Task: estimate the G0W0@ωB97X-D3(BJ)//ωB97X-D3(BJ) result for gaseous MgCp(NHtBu) (name: (tert-butylamido)(cyclopentadienyl)magnesium) (remark: not checked against measurements).
Answer: binding energy of the occupied level numbered 14 from the HOMO, degenerate sets counted once 17.9 eV, binding energy of the occupied level numbered 15 from the HOMO, degenerate sets counted once 22.1 eV, binding energy of the occupied level numbered 16 from the HOMO, degenerate sets counted once 22.5 eV, binding energy of the occupied level numbered 17 from the HOMO, degenerate sets counted once 23.1 eV, binding energy of the occupied level numbered 18 from the HOMO, degenerate sets counted once 26.4 eV and binding energy of the occupied level numbered 19 from the HOMO, degenerate sets counted once 27.0 eV

Task: estimate the G0W0@ωB97X-D3(BJ)//ωB97X-D3(BJ) result for gaseous BF3(SMe2) (name: (dimethyl sulfide)trifluoroboron) (remark: not checked against measurements).
Answer: binding energy of the occupied level numbered 14 from the HOMO, degenerate sets counted once 21.1 eV, binding energy of the occupied level numbered 15 from the HOMO, degenerate sets counted once 24.0 eV, binding energy of the occupied level numbered 16 from the HOMO, degenerate sets counted once 26.3 eV, binding energy of the occupied level numbered 17 from the HOMO, degenerate sets counted once 36.5 eV and binding energy of the occupied level numbered 18 from the HOMO, degenerate sets counted once 37.6 eV

Task: estimate the G0W0@ωB97X-D3(BJ)//ωB97X-D3(BJ) result for gaseous GaMe2(OSiMe3) (name: dimethyl(trimethylsiloxo)gallium) (remark: not checked against measurements).
Answer: binding energy of the occupied level numbered 14 from the HOMO, degenerate sets counted once 22.2 eV, binding energy of the occupied level numbered 15 from the HOMO, degenerate sets counted once 22.7 eV, binding energy of the occupied level numbered 16 from the HOMO, degenerate sets counted once 25.8 eV and binding energy of the occupied level numbered 17 from the HOMO, degenerate sets counted once 29.1 eV

Task: estimate the G0W0@ωB97X-D3(BJ)//ωB97X-D3(BJ) result for gaseous InMe2(iBu) (name: isobutyldimethylindium) (remark: not checked against measurements).
Answer: binding energy of the occupied level numbered 14 from the HOMO, degenerate sets counted once 22.2 eV, binding energy of the occupied level numbered 15 from the HOMO, degenerate sets counted once 23.7 eV, binding energy of the occupied level numbered 16 from the HOMO, degenerate sets counted once 23.7 eV and binding energy of the occupied level numbered 17 from the HOMO, degenerate sets counted once 25.2 eV

Q: What does G0W0@ωB97X-D3(BJ)//ωB97X-D3(BJ) give for gaseous GaMe2(OiPr) (name: isopropoxodimethylgallium) (remark: not checked against measurements)?
A: The binding energy of the occupied level numbered 14 from the HOMO, degenerate sets counted once is 22.1 eV, the binding energy of the occupied level numbered 15 from the HOMO, degenerate sets counted once is 22.2 eV, the binding energy of the occupied level numbered 16 from the HOMO, degenerate sets counted once is 24.0 eV, the binding energy of the occupied level numbered 17 from the HOMO, degenerate sets counted once is 25.6 eV, the binding energy of the occupied level numbered 18 from the HOMO, degenerate sets counted once is 25.7 eV and the binding energy of the occupied level numbered 19 from the HOMO, degenerate sets counted once is 29.8 eV.

Q: What does G0W0@ωB97X-D3(BJ)//ωB97X-D3(BJ) give for gaseous GeH3(NEt2) (name: (diethylamino)germane) (remark: not checked against measurements)?
A: The binding energy of the occupied level numbered 14 from the HOMO, degenerate sets counted once is 20.6 eV, the binding energy of the occupied level numbered 15 from the HOMO, degenerate sets counted once is 23.0 eV, the binding energy of the occupied level numbered 16 from the HOMO, degenerate sets counted once is 24.4 eV and the binding energy of the occupied level numbered 17 from the HOMO, degenerate sets counted once is 27.5 eV.

Q: What does G0W0@ωB97X-D3(BJ)//ωB97X-D3(BJ) give for gaseous GaMe2(OCH2CF3) (name: dimethyl(2,2,2-trifluoroethoxo)gallium) (remark: not checked against measurements)?
A: The binding energy of the occupied level numbered 14 from the HOMO, degenerate sets counted once is 18.7 eV, the binding energy of the occupied level numbered 15 from the HOMO, degenerate sets counted once is 20.1 eV, the binding energy of the occupied level numbered 16 from the HOMO, degenerate sets counted once is 22.0 eV, the binding energy of the occupied level numbered 17 from the HOMO, degenerate sets counted once is 22.2 eV, the binding energy of the occupied level numbered 18 from the HOMO, degenerate sets counted once is 22.4 eV and the binding energy of the occupied level numbered 19 from the HOMO, degenerate sets counted once is 24.4 eV.

Q: What does G0W0@ωB97X-D3(BJ)//ωB97X-D3(BJ) give for gaseous SnH3(NEt2) (name: (diethylamido)trihydridotin) (remark: not checked against measurements)?
A: The binding energy of the occupied level numbered 14 from the HOMO, degenerate sets counted once is 20.5 eV, the binding energy of the occupied level numbered 15 from the HOMO, degenerate sets counted once is 22.8 eV, the binding energy of the occupied level numbered 16 from the HOMO, degenerate sets counted once is 24.4 eV and the binding energy of the occupied level numbered 17 from the HOMO, degenerate sets counted once is 27.3 eV.

Q: What does G0W0@ωB97X-D3(BJ)//ωB97X-D3(BJ) give for gaseous Te(NH2)(OtBu) (name: amido(tert-butoxo)tellurium) (remark: not checked against measurements)?
A: The binding energy of the occupied level numbered 14 from the HOMO, degenerate sets counted once is 17.8 eV, the binding energy of the occupied level numbered 15 from the HOMO, degenerate sets counted once is 19.9 eV, the binding energy of the occupied level numbered 16 from the HOMO, degenerate sets counted once is 22.5 eV, the binding energy of the occupied level numbered 17 from the HOMO, degenerate sets counted once is 24.9 eV, the binding energy of the occupied level numbered 18 from the HOMO, degenerate sets counted once is 26.8 eV and the binding energy of the occupied level numbered 19 from the HOMO, degenerate sets counted once is 30.2 eV.